Task: estimate the DFT (r2SCAN) result for a (101)-oriented surface of SrPd<sub>2</sub>P<sub>2</sub> in I4/mmm (terminated by P over Pd).
Answer: surface energy σ 0.98 J/m²